Computed values

Within HSE06 on r2SCAN+rVV10 geometries, La-doped wurtzite Al₀.₈₃Sc₀.₁₇N with La on 16.7% of cation sites (stress-free, one quasi-random Al32Sc8La8N48 cell, lowest unconstrained path found for polarization reversal in 48 formula units) (remark: not checked against measurements; the path passes a structure below both polar states) is found to have a switching barrier of 14.2 meV per formula unit.
gaseous RuF3 (name: ruthenium trifluoride) was studied in ωB97M-V//ωB97X-D3(BJ), where its ground-state spin multiplicity equals 4.
Within HSE06 on r2SCAN geometries, an O atom (bonded to 2 In and 2 Zn; 3.48 Å from the defect) at interstitial H (charge +1; as a hydroxyl; nearest metals Ga at 2.5 Å, Zn at 2.5 Å, Ga at 2.7 Å, Ga at 3.4 Å and In at 3.4 Å) in InGaZnO₄ quenched into the amorphous state at 270 K ps⁻¹ (remark: such values missed their lab check; a learned potential made the glass) is found to have a quadrupole coupling C_Q of ¹⁷O of -2.07 MHz.
Within r2SCAN+rVV10 on rev-vdW-DF2 geometries, an ordered monolayer of the sulfonic acid C4H10O3S (R-SO3H → RSO3* + ½ H2, R = butyl) on bare Cu(111) substrate (5.21 molecules per nm², 2 per cell) (remark: this kind of calculation missed its lab check; such changes were mostly too negative) is found to have a change in work function on coating of -0.55 eV.
Within r2SCAN+rVV10, an (010)-oriented 180° domain boundary in polar orthorhombic Hf₀.₉₈₆Si₀.₀₁₄O₂, space group Pca2_1 (with the tetragonal pattern kept and the polar layers in register, one random arrangement of 216 sites) is found to have a mean bond length of Hf (inside a domain) of 2.144 Å, a mean bond length of Si (inside a domain) of 1.781 Å and a mean bond length of Hf (at the wall) of 2.163 Å.
a vacancy of Sb beside a vacancy of Sb in free-standing monolayer antimonene (buckled honeycomb) was studied in dielectric-dependent range-separated hybrid r2SCAN, where its most stable charge with Fermi level in mid gap equals 0.00 e, its highest stable charge equals 0.00 e and its lowest stable charge equals -1 e.
The band of the symmetric N-H stretch of NH2 bonded to Al and Hf (one mode per cell) at the reacting site after the step N-H* + HfCl4 → N-HfCl3* + HCl on AlN(101̄0) surface with each top-layer Al capped by one NH₂ and each top-layer N by one H (0.9 nm² cell) was studied in rev-vdW-DF2 (remark: the product may have lower forms), where its harmonic wavenumber equals 3296 cm-1.
the gas-phase dissociative electron attachment e⁻ + SnMe3(dmp) → SnMe3 + dmp⁻ (dmp: 3-dimethylaminopropyl) was studied in ωB97M-V//ωB97X-D3(BJ) (remark: not checked against measurements), where its thermochemical threshold energy at 0 K equals 2.91 eV.
CH₃OH* dissociation to CH₃O* and H* on the PhEt-covered Mo(110) surface (1.7 PhEt/nm²) (1.75 nm² cell, PhEt: ethylbenzene) was studied in rev-vdW-DF2 (remark: the search may have missed a lower arrangement of the layer), where its O-H distance in the transition state (breaking bond) equals 1.17 Å, its magnitude of the transition state's imaginary frequency (rigid slab) equals 982 cm-1, its net Bader charge on the adsorbate in the transition state equals -0.39 e and its zero-point correction to the forward barrier equals -0.18 eV.
Within r²SCAN, O-site N in amorphous In-Ga mixed oxide ([In]:[Ga] = 3:1) (mean over sites) (remark: a learned potential made the glass; not checked against measurements, and a related check on crystals missed; the RPA puts such levels lower in energy) is found to have a transition level below conduction band (+1/-1) of 0.34 eV.
[BiF₂(H₂O)₅]⁺(aq) (pentagonal bipyramidal, singlet) was studied in B3LYP-D4/C-PCM with 12 explicit outer waters, where its mean bond length from Bi to F equals 2.200 Å, its mean bond length from Bi to water equals 2.596 Å, its number of hydrogen bonds donated to the outer waters equals 10 and its number of hydrogen bonds accepted from the outer waters equals 6.
Pca2₁ HfO₂ with 12.5% Fe on cation sites, compensated by vacancies on 3.12% of O sites (stress-free, one quasi-random Hf28Fe4O62 cell, uniform polarization reversal with the polar and spacer layers swapping roles) was studied in PBEsol (remark: not checked against measurements; an electronic state is unsure), where its energy of the reversed state relative to the start, with the dopants left in place equals 45.2 meV per formula unit and its spontaneous polarization (half the charge switched along c) equals 45.7 μC/cm².
cerium-doped HfO₂ in the polar Pca2_1 phase, Ce on 3.12% of cation sites (stress-free, one quasi-random Hf31CeO64 cell) was studied in LDA (remark: not checked against measurements), where its Hill bulk modulus equals 237 GPa and its Hill shear modulus equals 118 GPa.
Within optB86b-vdW on r2SCAN geometries, the point defect Si_N in Ti₂N in P4₂/mnm (rich limits set by the pure elements or spontaneous vacancies, ignoring other compounds) (remark: not checked against measurements) is found to have a solution energy (Ti-rich, Si from bulk Si) of 1.23 eV and a solution energy (N-rich, Si from bulk Si) of 5.58 eV.
Within ωB97M-V//ωB97X-D3(BJ), gaseous AlH2Et (name: ethyldihydridoaluminium) is found to have a C 2p share of the orbital emptied by vertical ionization of 56 %, a H 1s share of the orbital emptied by vertical ionization of 27 %, a Al 3p share of the orbital emptied by vertical ionization of 12 % and a root-mean-square radius of the orbital emptied by vertical ionization of 1.8 Å.
The (C_N + V_N) complex in sinoite (Si₂N₂O) (charge +3, spin 1/2, about C1 symmetry, nucleus: Si with 1 O at 1.61 Å and 3 N at 1.71 to 1.74 Å, 4.43 Å from the atom with the most spin) was studied in DD-PBE0 on HSE06 geometries, where its net spin on the atom (in its Voronoi cell) equals 0.002 electrons.